DFT results

Formula; Space group; Theory; Result
Na4UO2(CO3)3; Cc; r²SCAN; stiffness coefficient c46 0.5 GPa
gallium orthotantalate; No. 30; r²SCAN; "stiffness coefficient c11 362 GPa; stiffness coefficient c12 169 GPa; stiffness coefficient c13 119 GPa; stiffness coefficient c22 356 GPa; stiffness coefficient c23 178 GPa; stiffness coefficient c33 309 GPa"
magnesium cadmium telluride (MgCdTe2); No. 8; r2SCAN+rVV10 and r2SCAN; "stiffness coefficient c11 65.0 GPa; stiffness coefficient c12 26.7 GPa; stiffness coefficient c13 30.2 GPa; stiffness coefficient c22 62.6 GPa; stiffness coefficient c23 33.4 GPa; stiffness coefficient c33 57.2 GPa"
LaSeF; P-6m2; r²SCAN; "stiffness coefficient c11 168 GPa; stiffness coefficient c12 88.2 GPa; stiffness coefficient c13 33.7 GPa; stiffness coefficient c33 142 GPa; stiffness coefficient c44 36.6 GPa"
molybdenum sulfoselenide; No. 187; r2SCAN+rVV10 and r2SCAN; "stiffness coefficient c11 209 GPa; stiffness coefficient c12 52.7 GPa; stiffness coefficient c13 10.9 GPa; stiffness coefficient c33 48.5 GPa; stiffness coefficient c44 15.7 GPa"
Y-Nb-Pt-Sn compound YNbPt2Sn2; No. 31; r²SCAN; "stiffness coefficient c11 222 GPa; stiffness coefficient c12 85.4 GPa; stiffness coefficient c13 95.8 GPa; stiffness coefficient c22 206 GPa; stiffness coefficient c23 90.3 GPa; stiffness coefficient c33 208 GPa"
Mg2FeNbO6; R3; r2SCAN+U and HSE06; stiffness coefficient c15 1.4 GPa
lanthanum niobium oxide (LaNb3O9); No. 5; r²SCAN; stiffness coefficient c46 -0.1 GPa
magnesium indium tantalum nitride (Mg2InTaN4); No. 121; r²SCAN; "stiffness coefficient c11 200 GPa; stiffness coefficient c12 119 GPa; stiffness coefficient c13 114 GPa; stiffness coefficient c33 176 GPa; stiffness coefficient c44 88.9 GPa; stiffness coefficient c66 86.9 GPa"
mercury zinc sulfide (HgZnS2); No. 115; r²SCAN; "stiffness coefficient c11 105 GPa; stiffness coefficient c12 37.9 GPa; stiffness coefficient c13 59.8 GPa; stiffness coefficient c33 89.6 GPa; stiffness coefficient c44 30.0 GPa; stiffness coefficient c66 13.3 GPa"
TiP2S6; Fdd2; r2SCAN+rVV10 and r2SCAN; "stiffness coefficient c44 13.2 GPa; stiffness coefficient c55 0.9 GPa; stiffness coefficient c66 11.7 GPa"
Ba2TeO5; No. 5; r²SCAN; "stiffness coefficient c44 10.9 GPa; stiffness coefficient c55 19.2 GPa; stiffness coefficient c66 14.0 GPa; stiffness coefficient c15 1.8 GPa; stiffness coefficient c25 5.3 GPa; stiffness coefficient c35 12.7 GPa"
CsDySiS4; No. 19; r2SCAN+rVV10 and r2SCAN; "stiffness coefficient c11 58.0 GPa; stiffness coefficient c12 16.4 GPa; stiffness coefficient c13 11.2 GPa; stiffness coefficient c22 75.8 GPa; stiffness coefficient c23 11.7 GPa; stiffness coefficient c33 51.4 GPa"
α-barium aluminum pentafluoride; -; r²SCAN; "stiffness coefficient c11 50.9 GPa; stiffness coefficient c12 39.7 GPa; stiffness coefficient c13 13.9 GPa; stiffness coefficient c22 85.7 GPa; stiffness coefficient c23 39.6 GPa; stiffness coefficient c33 133 GPa"
lanthanum vanadium oxide (La5V2O12); No. 5; PBEsol+U; stiffness coefficient c46 7.6 GPa
PtSiS; No. 29; r²SCAN; "stiffness coefficient c11 325 GPa; stiffness coefficient c12 76.4 GPa; stiffness coefficient c13 75.3 GPa; stiffness coefficient c22 305 GPa; stiffness coefficient c23 68.9 GPa; stiffness coefficient c33 336 GPa"